* amorphous InGaZnO4 (cooled at 270 K/ps), O atom (bonded to 3 In and 1 Zn; 2.60 Å from the defect) at an O vacancy holding one H (charge +1; as H on metal; the missing O was bonded to 1 In and 2 Zn; nearest metals Zn at 1.8 Å, In at 2.2 Å, Zn at 2.3 Å, In at 2.8 Å and Ga at 3.1 Å): r2SCAN meta-GGA (remark: such values missed their lab check; a learned potential made the glass; includes a lasting rearrangement of the glass) ¹⁷O NMR quadrupolar coupling parameter C_Q 1.88 MHz, EFG asymmetry parameter η 0.70